Calculated properties

formula  system  theory  remark  result
gaseous SiEt(OMe)  name: ethyl(methoxo)silicon  binary-encounter-Bethe (BEB) theory on G0W0 levels//ωB97X-D3(BJ)  not checked against measurements  electron-impact TICS at 10 eV 0.401 Å²; electron-impact TICS at 12 eV 0.942 Å²; electron-impact TICS at 15 eV 2.49 Å²; electron-impact TICS at 20 eV 5.75 Å²; electron-impact TICS at 30 eV 10.4 Å²; electron-impact TICS at 50 eV 13.9 Å²
Al_Ti at the coincidence-site interface between C54 TiSi2(001) and bcc-Ta(110)  solute areal density 1/(1.18 nm²), lattice-matched with 6:15 surface cells at a relative rotation of 10.7°, Ta lattice strained 1.6% and 0.2%, lattice parameters ordered a < b < c  DFT (PBEsol)  the same calculation in r2SCAN missed its lab check; an idealized interface, with no sites tried inside the Ta; the conductor would break within itself first  change in Griffith work of interfacial separation per solute atom (Rice-Wang, negative if embrittling), solute on the tantalum fracture surface 0.15 eV
rearranged form of fluorinated α-Al2O3(1-102), with terminal F and bridging F, after adsorbing 1.6 HF per nm²  removal of one surface atom as AlF3(g), simulation cell with a 1.22 nm² cross-section parallel to the surface  r2SCAN+rVV10  not checked against measurements; a rebuilt layer, which a real surface needn't reach; an upper bound  removal energy of the most easily removed site found, with surface species providing any ligands 3.15 eV
a-InGaZnO (In:Ga:Zn = 5:1:6)  O atom (bonded to 1 In and 3 Zn; 3.74 Å from the defect) at an O vacancy (charge +2; the missing O was bonded to 2 In and 2 Zn; nearest metals Zn at 2.1 Å, In at 2.2 Å, In at 2.6 Å, Zn at 2.8 Å and Zn at 3.1 Å)  LAK on r2SCAN geometries  such values missed their lab check; a learned potential made the glass; the sign means little, as η is near 1  electric quadrupole coupling constant C_Q of the O-17 nucleus -1.47 MHz
a-InGaZnO (In:Ga:Zn = 3:1:2)  O atom (bonded to 2 In and 2 Ga; 3.92 Å from the defect) at an O vacancy holding two H (charge +2; as one H on metal and a hydroxyl; the missing O was bonded to 4 In; nearest metals In at 2.1 Å, In at 2.3 Å, In at 2.3 Å, In at 2.6 Å and Ga at 3.5 Å)  r2SCAN meta-GGA  such values missed their lab check; a learned potential made the glass  electric quadrupole coupling constant C_Q of the O-17 nucleus -2.36 MHz; electric field gradient asymmetry parameter 0.71
aluminum nitride  complex formed by C at the N position and Ge at the Al position, charge -1, spin 1/2, about Cs symmetry, nucleus: N with 3 Al at 1.86 to 1.87 Å and 1 Ge at 2.05 Å, 2.05 Å from the atom with the most spin  HSE06 hybrid DFT  this charge is never the stable one  ¹⁴N isotropic hyperfine coupling constant 64.4 MHz; dipolar hyperfine coupling T of ¹⁴N (A∥ = A_iso + 2T) 5.30 MHz; ¹⁴N quadrupole coupling constant e²qQ/h 1.18 MHz; asymmetry parameter η 0.44; atomic spin population (Voronoi partitioning) 0.126 electrons; s-projected spin magnetization within the atom's PAW sphere 0.021 electrons
Ga-Zn-O in the amorphous phase (Ga:Zn at. ratio 1:2)  O atom (bonded to 1 Ga and 3 Zn at 1.86 to 2.11 Å), melt-quench model no. 3, without defects  r2SCAN meta-GGA  such values missed their lab check; a learned potential made the glass; the sign means little, as η is near 1  electric quadrupole coupling constant C_Q of the O-17 nucleus -3.39 MHz; electric field gradient asymmetry parameter 0.93
Na on Ti's site in amorphous TiB2  mean over sites  PBEsol on r2SCAN geometries  not checked against measurements; a learned potential made the glass; some hops end in hardly any well; sites were chosen for an easy hop of the host's atom  migration energy for exchange with a neighbouring Ti vacancy 0.58 eV; Ea(vacancy hop) − Ea(Ti self-hop), from barrier difference minus vacancy binding -1.36 eV